Calculated properties

According to r²SCAN+U, rhombohedral LaMo₃B₄O₁₂ (space group No. 155) has an energy separation to the next valence band of the same spin of 0.00 eV.
According to r²SCAN+U, trigonal MoKCsF₆ (space group No. 163) has an energy separation to the next valence band of the same spin of 0.00 eV and a magnitude of the VBM offset between spin channels of 2.98 eV.